According to rVV10, Cl2IMg3N in No. 6 has a ΔEf of -1.41 eV per atom.
According to TM, AlLa5 in No. 65 (remark: doubtful: it includes the strain energy of another functional's geometry) has a ΔEf of -0.09 eV per atom.
According to LDA, NiYZn4 in No. 187 has a ΔEf of -0.39 eV per atom.
According to SCAN, ZrMoSi4C6 in Pmm2 (remark: doubtful: it includes the strain energy of another functional's geometry) has a ΔEf of -0.07 eV per atom.